a-InGaZnO (In:Ga:Zn = 3:1:1), Zn atom (bonded to 5 O; 3.51 Å from the defect) at interstitial H (charge -1; as H on metal; nearest metals In at 1.8 Å, Zn at 1.9 Å, Ga at 2.7 Å, In at 2.9 Å and In at 3.3 Å); r2SCAN (remark: such values missed their lab check; a learned potential made the glass; usually not the lowest form at this charge); ⁶⁷Zn NMR quadrupolar coupling parameter C_Q 19.5 MHz; electric field gradient asymmetry parameter 0.51
I-adsorbed RuSi(110) (CsCl-type, mixed Ru/Si termination), slab cell with a surface area of 0.97 nm²; optB88-vdW//rev-vdW-DF2 (remark: not checked against measurements); average formation energy per adsorbate at a coverage of 7.2 nm⁻², relative to gas-phase I2 -1.18 eV; average formation energy per adsorbate at a coverage of 8.2 nm⁻², relative to gas-phase I2 -0.97 eV
amorphous In-Ga-Zn oxide (In:Ga:Zn = 4:1:1), Ga atom (bonded to 5 O; 3.41 Å from the defect) at an O vacancy (charge 0; the missing O was bonded to 2 In and 2 Ga; nearest metals Ga at 1.5 Å, Ga at 1.7 Å, In at 2.3 Å, In at 2.4 Å and Ga at 3.4 Å); HSE06 on r2SCAN geometries (remark: such values missed their lab check; a learned potential made the glass; the structure isn't a minimum in HSE06); gallium-71 quadrupolar coupling C_Q 25.4 MHz
a-InGaZnO (In:Ga:Zn = 1:3:2), O atom (neighbours Ga at 1.83 Å (which has 4 O), Ga at 1.87 Å (4 O), Zn at 2.02 Å (4 O); 1.45 Å from the defect) at an O vacancy (charge +1; the missing O was bonded to 2 Ga and 1 Zn; nearest metals Ga at 1.6 Å, Zn at 1.9 Å, Ga at 2.5 Å, Ga at 3.0 Å and In at 3.5 Å); HSE06 on r2SCAN geometries (remark: not checked against measurements; a learned potential made the glass; it may ionize in a larger cell; this form is never the stable one in HSE06); ¹⁷O Fermi contact term -116 MHz; smallest-magnitude ¹⁷O A-tensor principal component -108 MHz; oxygen-17 principal hyperfine parameter A of intermediate magnitude -108 MHz; ¹⁷O hyperfine coupling A_zz (largest-magnitude principal value) -132 MHz
a-InGaZnO (In:Ga:Zn = 1:2:1), O atom (bonded to 1 In, 1 Ga and 1 Zn; 3.01 Å from the defect) at an O vacancy (charge 0; the missing O was bonded to 2 Ga and 1 Zn; nearest metals Ga at 1.5 Å, Ga at 1.6 Å, Zn at 2.1 Å, Zn at 3.4 Å and Ga at 3.5 Å); LAK on r2SCAN geometries (remark: such values missed their lab check; a learned potential made the glass); electric quadrupole coupling constant C_Q of the O-17 nucleus -3.76 MHz
clean Si(001)-2x1, rebonded SB-stepped, reaction GeCl2(g) → GeCl2* (addition to dangling bonds; the Ge atom bridges the two sites) at the two atoms of the upper terrace's last dimer (bare Si and bare Si), in-plane supercell area 4.73 nm²; RPBE//r2SCAN+rVV10 (remark: not checked against measurements; other bonds change too; the steps were kept buckled, though a level form with spins is lower in some methods); reaction energy ΔE, separated reactants → product -0.97 eV
AsTiZr (space group I4/mmm), r2SCAN-relaxed structure; PBEsol + Boltzmann transport with a constant mean free path (remark: not checked against measurements); transverse orbital magnetoresistance Δρ/ρ at Bλ = 100 T nm (averaged over three axes) 3.0 %; transverse orbital magnetoresistance Δρ/ρ at Bλ = 1000 T nm (averaged over three axes) 70 %; longitudinal orbital MR ratio [ρ(B) − ρ(0)]/ρ(0) at Bℓ = 100 T nm, three-axis mean 1.4 %; longitudinal orbital MR ratio [ρ(B) − ρ(0)]/ρ(0) at Bℓ = 1000 T nm, three-axis mean 26 %
Al3Nb (space group I4/mmm), interstitial Al, D022 structure; RPBE (remark: the same calculation in r2SCAN missed its lab check on diffusion in compounds); in-plane migration energy E_m (⊥ c) 1.04 eV; basal-plane diffusion activation energy Q, E_f + E_m, stoichiometric composition at 300 °C 4.67 eV; migration energy E_m (∥ c) 1.53 eV; activation energy for diffusion along c (formation + migration), stoichiometric crystal at 300 °C 5.17 eV
atomic H adsorbed on 4H-SiC(0001), with one H on each top Si atom, coverage 1.02 per nm², reacted: H2 (with H from the surface, unbound); ωB97M-V//r2SCAN+rVV10 (remark: not checked against measurements; other products may be lower); energy change on reactive adsorption of the gas-phase molecule (negative if exothermic) -0.53 eV
gaseous WOCl4(SMe2), name: tetrachloro(dimethyl sulfide)oxotungsten; ωB97X-D3(BJ); smallest angle between W–Cl and W–O bonds at the same W atom 98 deg; maximum Cl-W-O angle 100 deg; chlorine–tungsten–sulfur angle 81 deg; oxygen–tungsten–sulfur angle 179 deg
a-InGaZnO (In:Ga:Zn = 1:3:6), Zn atom (bonded to 4 O; 3.46 Å from the defect) at an O vacancy holding one H (charge -1; as H on metal; the missing O was bonded to 1 In, 1 Ga and 2 Zn; nearest metals Ga at 1.9 Å, Zn at 2.0 Å, Zn at 2.3 Å, In at 2.9 Å and Zn at 3.5 Å); HSE06 on r2SCAN geometries (remark: such values missed their lab check; a learned potential made the glass; it may ionize in a larger cell; metals trap two of the electrons, and in HSE06 such forms are almost never as stable as charge +1); ⁶⁷Zn NMR quadrupolar coupling parameter C_Q 20.0 MHz
beta-silicon nitride, Ge dopant on a N site (GeN), charge +2, spin 1/2, on the N site with 3 Si at a mean 1.73 Å, about C1 symmetry, nucleus: Si with 3 N at 1.68 to 1.70 Å and 1 Ge at 2.35 Å, 2.35 Å from the atom with the most spin; r2SCAN on HSE06 geometries (remark: this charge is never the stable one); N↑ − N↓ in the atom's Voronoi cell 0.141 electrons
the first transition state in the aqueous cleavage of the Ga-As bond of Ga(OH)2(H2O)-AsH2 (a cluster model of GaAs) by OH⁻, no further explicit waters, etchant at 1 mol/L, hydrolysis; at this point: Ga-O forms and Ga-As breaks; B3LYP-D4/C-PCM; d(Ga–As) for the bond to the leaving group 3.305 Å; unsigned wavenumber of the imaginary mode 116 1/cm; Ga-O distance (forming bond) 2.045 Å; bond angle between the attacking and departing groups 72 deg
interstitial H in amorphous In-Ga-Zn oxide (In:Ga:Zn = 2:3:1), mean over samples; HISS + transition-state theory with r2SCAN prefactors (remark: a learned potential made the glass; the activation energy is too high, to judge by measurements); trap-limited defect diffusivity at 100 °C as log10(D in cm²/s), E_F at the CBM, trapping in charge state -1 -21.2; trap-limited defect diffusivity at 200 °C as log10(D in cm²/s), E_F at the CBM, trapping in charge state -1 -17.0; trap-limited defect diffusivity at 300 °C as log10(D in cm²/s), E_F at the CBM, trapping in charge state -1 -14.2; trap-limited defect diffusivity at 400 °C as log10(D in cm²/s), E_F at the CBM, trapping in charge state -1 -12.3
SiO₂(101) (α-cristobalite, 4.9 single SiOH/nm²), aniline adsorbed, in-plane cell area 1.63 nm²; optB88-vdW//r2SCAN+rVV10 (remark: not checked against measurements); E_ads of the molecule (negative = bound) -0.93 eV
oxidation of the Ge–Si bond in the SiGe cluster model GeH₂(OH)-SiH₃ by HO₂⁻ in water, microsolvated by 3 additional H2O, c(etchant) = 1 mol/L, oxidation in multiple steps; DLPNO-CCSD(T)/CBS//B3LYP-D4 plus ωB97M-V/SMD solvation (remark: this method missed its lab check; ωB97M-V's barriers for Ge and SiGe are far above those from measured etch rates); ΔG‡(25 °C, largest rise from reactants or any earlier minimum) 36.3 kJ/mol; lg(k/s⁻¹) per bond from Eyring theory at 25 °C and c(etchant) = 1 mol/L 6.4
H-covered Si(110), reaction Cl(g) + H* → HCl(g) (abstraction by a radical) at a surface Si atom, 1.25 nm² cell; HSE06-D3(BJ)//r2SCAN+rVV10 with a ωB97M-V cluster correction (remark: not checked against measurements); energy of the separated products relative to the separated reactants -1.01 eV; reaction energy to the adsorbed product state, referenced to the separated reactants, before desorption -1.17 eV; energy needed to release the adsorbed product into the gas phase 0.17 eV
isolated Ir adatom at an Ge-alloyed B-type step edge on Ir(111) (Ge in alternate edge sites); r2SCAN+rVV10 (remark: the adatom is metastable, as it's lower once it enters or rearranges the surface; the added element's arrangement is assumed); E(step foot) − E(terrace) -1.137 eV
boron-doped Al₀.₆₇Sc₀.₃₃N, hexagonal BN-like polymorph with planarity enforced, 16.7% cation-site doping, epitaxial constraint: wurtzite-phase (0001), biaxial strain -3%, single quasirandom configuration, Al₂₄Sc₁₆B₈N₄₈; r2SCAN+rVV10; effective number of nearest neighbors of N 2.5; mean bond length around N 1.722 Å
a 5-atom Ru cluster on TiN(111), with a full layer of O in the places of the next N, unreacted with the surface; PBEsol (remark: the same calculation in r2SCAN+rVV10 missed its lab check; an idealized termination); energy of the heaped or upright form less the flat-lying form -1.02 eV
Cr_Te defect in a free-standing 2H-MoTe₂ monolayer; HSE06 (remark: such sites, shapes and spins missed their lab check); total spin magnetisation (q = +1) 5 Bohr magnetons; separation between the Cr atom and its closest neighbour, Mo, for q = +1 2.87 Å; Cr Bader charge, charge state +1 0.56 e; separation between the Cr atom and its closest neighbour, Mo, for q = 0 2.76 Å; Cr Bader charge, charge state 0 0.54 e
amorphous InGaZnO4 of low density (5.53 g/cm³), H atom (neighbours Ga at 1.58 Å (which has 3 O), In at 2.13 Å (4 O); nearest O at 2.59 and 2.79 Å) at an O vacancy holding one H (charge 0; as H on metal; the missing O was bonded to 1 In and 2 Ga; nearest metals Ga at 1.7 Å, In at 2.3 Å, Ga at 2.5 Å, Ga at 3.5 Å and Zn at 3.6 Å); LAK on r2SCAN geometries (remark: a learned potential made the glass; it may ionize in a larger cell; this form is never the stable one in HSE06); l = 0 component of the spin population in the atom's PAW augmentation sphere 0.014 electrons
an isolated pair of neutral Te and Xe atoms, lowest electronic state found, relative to the separate atoms; scalar-relativistic PBE0 (remark: not checked against measurements); potential energy of interaction with the atoms 1.4 Å apart 75.10 eV; potential energy of interaction with the atoms 1.5 Å apart 52.89 eV; potential energy of interaction with the atoms 1.6 Å apart 37.07 eV; potential energy of interaction with the atoms 1.8 Å apart 17.80 eV; potential energy of interaction with the atoms 2 Å apart 8.268 eV; potential energy of interaction with the atoms 2.2 Å apart 3.752 eV
M-phase (P21/c) Hf₀.₅Zr₀.₅O₂ (001) film with 8 layers of metal ions and vacuum on both sides, alternating planes of hafnium and zirconium, uptake of 2 H₂O per 27 Å² cell on each face; one-shot HSE06 on r2SCAN+rVV10 orbitals and geometries (remark: not checked against measurements); ΔE vs. bulk m-phase (P21/c) and free H₂O at 0 K 6.1 meV per cation; bulk energy difference ΔE, parent phase minus monoclinic (P21/c) phase 0.1 meV per cation
HfO₂ in the monoclinic P21/c phase, Nb substituting on 3.12% of cation sites and N on 1.56% of anion sites, cell and ions relaxed to zero stress, single Hf₃₁NbO₆₃N SQS cell; PBEsol (remark: not checked against measurements); min(a_pc, b_pc, c_pc) 5.092 Å; middle pseudocubic lattice parameter 5.171 Å; longest pseudocubic lattice parameter 5.272 Å
formation of [Si(C₄H₄O₅)(OH)₂(H₂O)] and H₂O from [Si(OH)₄] and C₄H₆O₅ in aqueous solution, ligand, in any protonation state: L-malate; ωB97M-V/SMD//B3LYP-D4 with 12 explicit outer waters (remark: not checked against measurements, and ωB97M-V/SMD's mean absolute error on binding constants is 1.8 log units); log K value for the reaction at 25 °C -2.2; standard Gibbs free energy of reaction at 25 °C 12.6 kJ/mol
initial complex formed between PtCl₂(CO) and CH₃CH₂I in the gas phase before the oxidative-addition step that yields Pt(C₂H₅)Cl₂I(CO), multiplicity: singlet; PBE0-D3(BJ)//ωB97X-D3(BJ) (remark: not checked against measurements); enthalpy relative to the separated reactants at 298 K -129.5 kJ/mol
gas-phase ion-pair dissociation e⁻ + TaOCl₃ → TaCl₃⁺ + O⁻ + e⁻; PBE0-D3(BJ)//ωB97X-D3(BJ) (remark: not checked against measurements); thermodynamic threshold energy at 0 K 14.14 eV
clean (111) surface of copper, C atom (bonded to 3 H and N) of intact adsorbed MeNHNH2, adsorbed at a surface density of 1.14 × 10¹⁴ per cm²; PBEsol ΔSCF on r2SCAN+rVV10 geometries (remark: its lab check passed, but had no case like this; the hole is probably overscreened in this small cell); C 1s core-level binding energy (CLBE, Fermi-level reference, aligned to one measured peak) 286.45 eV
bare ruthenium(0001), reaction Ru(tmm)(CO)3 → Ru(tmm)(CO)2* + CO* (Ru(tmm)(CO)3 = tricarbonyl(trimethylenemethane)ruthenium) at a full inhibitor layer of butylphosphonic acid (bound by BuPO3H2 → PC4H10O3* + ½ H2; 5.7 per nm²), 10 Pa gas pressure, 1.57 nm² cell; transition-state theory on rev-vdW-DF2//r2SCAN+rVV10 (remark: not checked against measurements; a structure isn't fully relaxed; a surface atom is drawn up, over an unknown barrier; from a constrained structure, not a true saddle; other bonds change too; the reference layer relaxed to a lower form; with estimated vibrations); k_B T² d ln k/dT for the reaction from the adsorbed state at 250 °C 5.88 eV; log10 of the rate constant from the adsorbed state in s⁻¹ at 250 °C -44.2; log10 of the reactive sticking probability at 250 °C -58.6
O at the Σ5 (210)/[001] symmetric tilt GB in body-centred cubic W, one segregated atom for every 0.90 nm² of boundary; r2SCAN (remark: only its sign was checked against measurements); change in ideal work of separation per segregant atom, Rice-Wang thermodynamic model, segregant at its most favourable site on either fracture surface (negative if embrittling) -2.36 eV; areal change in separation energy caused by the solute, for the most favorable site on either fracture surface -0.42 J/m²
H-terminated Si₀.₅Ge₀.₅(100)-(2×1) (one H per dimer atom), Si atom (in ClH2Si; bonded to 2 H and Cl, and to Si of the surface) of the adsorbed product of the step Si-H* + SiH2Cl2 → Si-SiH2Cl* + HCl, adsorbed at a surface density of 0.82 × 10¹⁴ per cm²; r2SCAN on r2SCAN+rVV10 geometries (remark: one random arrangement of the alloy; the product may have lower forms); Bader charge on Si in the ground state 1.88 e; atoms-in-molecules (AIM) charge on Si with the core vacancy present and its charge counted 1.02 e; number of electrons gained by the adsorbate on core-hole formation from Bader analysis, which overestimates the charge transfer 0.74